Calculated properties

a free-standing (001) slab of monoclinic (P21/c) Hf<sub>0.5</sub>Zr<sub>0.5</sub>O<sub>2</sub> with 6 cation layers (alternating Hf and Zr planes, 1 O replaced by NH per 27 Å² cell on each surface) was studied in r²SCAN+rVV10 (remark: not checked against measurements; sensitive to the arrangement of H), where its average bond length of 4-fold coordinated O at the surface with the lower vacuum level equals 2.23 Å and its average net charge from Bader partitioning for oxygen bonded to 4 cations at the surface with the lower vacuum energy level equals -1.37 e.
a vacuum-separated HfO<sub>2</sub> (001) slab containing 6 cation planes and constructed from the non-centrosymmetric orthorhombic structure (space group Pca2_1) ([001] polar axis, 1×2 in-plane cell, 1 F⁻ per 52 Å² cell added to the positive side, each paired with one F replacing O on the negative side) was studied in r²SCAN+rVV10 (remark: not checked against measurements), where its average bond length d<sub>avg</sub> of O coordinated to 4 metal atoms at the surface with positive polarization charge equals 2.25 Å and its average Bader charge on O atoms bonded to 4 cations at the positively polarized surface equals -1.37 e.